Computed values

We ran r2SCAN+D3(BJ) on the Al2CTe (11-20) surface (R3m) (11.0-Å-thick slab) and found that its electron affinity is 3.85 eV.